According to DFT (PBEsol), Mg2GeSiN4 (I-4) (external pressure of 5 GPa) (remark: without LO-TO splitting) has a highest zone-center phonon of 831 cm⁻¹. According to PET-OMat-S (machine-learned potential), Cu2SbBi (P-6m2) (remark: without LO-TO splitting) has a highest zone-center phonon of 193 cm⁻¹. According to PET-OMAD-S+D3(BJ) (machine-learned potential), Cd2ZnTe3 (I-4m2) (uniaxial [001] strain of -2%) (remark: without LO-TO splitting) has a highest zone-center phonon of 186 cm⁻¹. At the PET-OMat-S (machine-learned potential) level, CuGaSSe (Cc) ((001) biaxial strain, ε = -0.75%) (remark: without LO-TO splitting) shows a highest zone-center phonon of 320 cm⁻¹.